Simulation summary

| Compound | Functional | Remark | Thermochemical onset at 0 K [eV] |
|---|---|---|---|
| gas-phase dissociative ionization e⁻ + RuMeF → RuMe⁺ + F + 2 e⁻ | ωB97M-V//ωB97X-D3(BJ) | not checked against measurements; a ground state's spin is unsure | 12.05 |